Calculated properties

At the HSE06-D3(BJ)//r2SCAN+rVV10 level, the ligand transfer F* + AlCl(CH3)2 → Cl* + AlF(CH3)2, which hands Cl to a top Zr atom (originally bonded to 5 F and 3 O) on m-ZrO2(-111) fluorinated to 18.0 F per nm² (surface unit cell of 1.33 nm²) (remark: not checked against measurements; the starting site has a lower form; the surface is metastable, as it has a lower form) shows an initial-state adsorption energy E_ads (negative values indicate binding) of -1.60 eV, a reaction energy from the separated reactants to the adsorbed products, before desorption of -1.46 eV and a reaction energy with the surface in its lowest-energy configuration found, separated reactants to separated products of 0.13 eV. At the r2SCAN on r2SCAN+rVV10 geometries level, a free-standing Hf0.5Zr0.5O2 slab (parent phase: polar orthorhombic Pca21, orientation: (011), cation layers: 7) (Ps along c, interleaved Hf and Zr atomic layers, nothing adsorbed) (remark: not checked against measurements) shows an E_rel of the parent crystal (reference: bulk monoclinic P21/c) of 54.6 meV per cation. According to HSE06 on r2SCAN geometries, an O atom (neighbours Ga at 1.81 Å (which has 3 O), In at 2.15 Å (6 O), In at 2.23 Å (5 O); 2.15 Å from the defect) at an O vacancy (charge +1; the missing O was bonded to 2 In, 1 Ga and 1 Zn; nearest metals Ga at 1.5 Å, Zn at 2.0 Å, In at 2.1 Å, In at 2.6 Å and Zn at 3.3 Å) in amorphous InGaZnO4 (cooled at 3 K/ps) (remark: not checked against measurements; a learned potential made the glass; this form is never the stable one in HSE06) has a ¹⁷O isotropic hfcc of -56.0 MHz, a principal value of A(¹⁷O) with the smallest magnitude of -34.0 MHz, a principal ¹⁷O HFCC (middle in magnitude) of -34.0 MHz and a ¹⁷O hyperfine tensor eigenvalue of greatest magnitude of -101 MHz. At the transition-state theory on ωB97M-V//r2SCAN+rVV10 level, the reaction O-H* + Hf(OiPr)4 → O-Hf(OiPr)3* + iPrOH (Hf(OiPr)4 = tetraisopropoxohafnium) at a full inhibitor layer of bis(dimethylamino)dimethylsilane (bound by SiMe2(NMe2)2 + H* → SiC4H12N* + C2H7N; 2.1 per nm²), less one molecule per cell, on OH-terminated amorphous SiO2 (4.1 OH nm⁻²) (surface cell area 1.45 nm², p = 10 Pa) (remark: not checked against measurements; an unconfirmed saddle; crowded by its periodic images; one patch of a glass that a learned potential made; the reference layer relaxed to a lower form; the slab has a lower form; with estimated vibrations) shows an Arrhenius parameter Ea for the rate constant from the adsorbed state at 250 °C of 0.10 eV and a decadic logarithm of the rate coefficient in s⁻¹ for reaction out of the adsorbed state at 250 °C of 10.5. At the PBEsol on r2SCAN+rVV10 geometries level, a shorted capacitor of polar (Pca21) Hf0.5Zr0.5O2 (001) between W(110) electrodes (8 cation planes thick, ordered alloy, bcc W strained to fit the film, abrupt single-domain model, polarization counted from cubic fluorite, with 1/2 O removed and 1/2 N added for each outermost cation at its top interface, polarized toward the top interface) (remark: not checked against measurements; includes any change in the interface's reconstruction) shows an energy change from the stoichiometric interface (relative to O2 and N2 at 0 K, uncorrected) of 1.90 eV per O replaced. According to rev-vdW-DF2, an ordered monolayer of the carboxylic acid C9H18O2 (R-COOH → RCOO* + ½ H2, R = octyl) on (0001) face of bare cobalt (remark: this kind of calculation missed its lab check) has a packing density with the lowest energy per molecule among 3.81, 4.76 and 5.44 of 4.76 molecules/nm². According to DD-PBE0 on r2SCAN geometries, interstitial Al in amorphous Zn2SiO4 (charge state q = +1, arithmetic mean over cells) (remark: not checked against measurements; a learned potential made the glass) has a migration energy barrier to a distance of 10 Å, referenced to the lowest site of 4.03 eV. At the transition-state theory on r2SCAN+rVV10 level, the reaction [C4H9S]* + Ru(tmm)(CO)3 → [C4H9S]Ru(tmm)(CO)2* + CO (Ru(tmm)(CO)3 = tricarbonyl(trimethylenemethane)ruthenium) at a full inhibitor layer of butanethiol (bound by BuSH → C4H9S* + ½ H2; 5.7 per nm²), less one molecule per cell, on bare Ru(0001) (1.57 nm² cell, gas at 10 Pa) (remark: not checked against measurements; from a constrained structure, not a true saddle; other bonds change too; the true top may be higher; with estimated vibrations) shows a log10 of the net rate per site in s⁻¹ at 150 °C, ignoring competing reactions of -13.8, a log10 of the net rate per site in s⁻¹ at 250 °C, ignoring competing reactions of -11.4 and a log10 of the net rate per site in s⁻¹ at 350 °C, ignoring competing reactions of -9.7.